A (110) slab of thortveitite-type yttrium disilicate (16.3-Å-thick slab) was studied in HSE06@PBE, where its electron affinity equals 1.75 eV. A (100) slab of Pb2CdAs2 (space group #36) (9.0-Å-thick slab) was studied in PBEsol, where its electron affinity equals 3.89 eV. Within r2SCAN+rVV10, an atomically thin sheet of alpha-mercurous molybdate (1-layer) is found to have an electron affinity of 4.62 eV. Within r2SCAN+D4, a (110) slab of rutile magnesium fluoride (space group #136) (13.1-Å-thick slab) is found to have an electron affinity of 2.41 eV. Within r2SCAN+rVV10, an atomically thin sheet of Hf4PtS8Se2 is found to have an electron affinity of 4.99 eV. Within PBE, a (100) slab of CdHg4Te5 (space group #119) (4.7-Å-thick slab) is found to have an electron affinity of 3.85 eV. A (100) slab of orthorhombic zinc germanium nitride (space group #33) (8.2-Å-thick slab) was studied in PBE, where its electron affinity equals 4.30 eV. Within LDA, an atomically thin sheet of alpha-titanium nitride bromide (space group #59) (2L) is found to have an electron affinity of 5.96 eV. A sheet of Ge2SiH (with Cl for the outermost H) was studied in r2SCAN, where its electron affinity equals 5.01 eV. Within PBE, a (010) slab of m-lithium zirconate (9.1-Å-thick slab) is found to have an electron affinity of 2.40 eV. Within PBEsol, an atomically thin sheet of ScBiSb2Te6 (remark: doubtful) is found to have an electron affinity of 4.54 eV. The (11-20) surface of CdZnSeTe (space group R3m) (8.8 Å film) was studied in PBE, where its electron affinity equals 4.05 eV. An atomically thin sheet of SnGeSSe3 was studied in PBEsol (remark: doubtful), where its electron affinity equals 5.52 eV. Within PBEsol+D3, a (10-11) slab of ilmenite-type potassium metaantimonate (18.2-Å-thick slab) is found to have an electron affinity of 1.83 eV. Within WC, a (001) slab of baddeleyite-type titanium dioxide (space group #14) (5.0-Å-thick slab) is found to have an electron affinity of 4.57 eV. Measurements on TiO2 (rutile, P42/mnm) find an electron affinity of 3.9 eV (approximate). A (11-20) slab of InAl2NP2 (space group #156) (5.6-Å-thick slab) was studied in PBEsol+D3(BJ), where its electron affinity equals 4.53 eV. A (100) slab of BAl2P2As (space group #44) (3.7-Å-thick slab) was studied in PBE+D3(BJ), where its electron affinity equals 3.86 eV. An atomically thin sheet of MoW2S6 (space group #8) (2L) was studied in HSE06@PBE (remark: doubtful), where its electron affinity equals 3.81 eV. Within PBEsol, a neutral Se-site vacancy (VSe) in a sheet of Ge2SSe (supercell size: 32 atoms) (remark: doubtful) is found to have an electron affinity of 3.66 eV. Within LDA, a (010) slab of HfSnO4 (space group #65) (6.8-Å-thick slab) is found to have an electron affinity of 5.29 eV. A (11-20) slab of Ge3C (space group #160) (3.6-Å-thick slab) was studied in PBEsol, where its electron affinity equals 4.18 eV. A (100) slab of Ga3PAs2 (space group #44) (7.9-Å-thick slab) was studied in HSE06@PBE, where its electron affinity equals 3.75 eV. Within r2SCAN, the (11-20) surface of In2GaAs3 (space group P3m1) (8.4 Å film) is found to have an electron affinity of 3.86 eV. The (110) surface of zinc-blende GaAs (space group F-43m) (6.0 Å film) was studied in PBEsol, where its electron affinity equals 4.86 eV. When it is measured, the electron affinity is 4.07 eV (single crystal, (110) face, photoelectric threshold minus gap). A (11-20) slab of InBP2 (space group #160) (7.3-Å-thick slab) was studied in PBE, where its electron affinity equals 4.44 eV. An atomically thin sheet of LiSbO2 (space group #99) (1-layer) was studied in LDA (remark: doubtful), where its electron affinity equals 3.44 eV. Within HSE06, the (11-20) surface of SnSi2Ge3 (space group P3m1) (6.0 Å film, hydrogen-capped) is found to have an electron affinity of 2.97 eV. Within PBE, a (111) slab of cubic potassium hexabromoplatinate(IV) (space group #225) (11.5-Å-thick slab) is found to have an electron affinity of 4.89 eV. A (11-20) slab of HgZnSeTe (space group #160) (4.3-Å-thick slab) was studied in HSE06, where its electron affinity equals 3.44 eV. The (11-20) surface of InGaAlAs3 (space group P3m1) (4.2 Å film) was studied in HSE06@PBE, where its electron affinity equals 3.38 eV. Within PBE, a (100) slab of ZrTiO4 (zirconium titanate) (space group #5) (7.3-Å-thick slab) is found to have an electron affinity of 4.53 eV. A (11-20) slab of InAlSbAs (space group #156) (15.3-Å-thick slab) was studied in vdW-DF-C09, where its electron affinity equals 4.27 eV.